Simulation summary

Task: estimate the PBE result for Li2GaPTe (P4/mmm).
Answer: density of states within about 0.4 eV of the Fermi level 0.241 states/eV per atom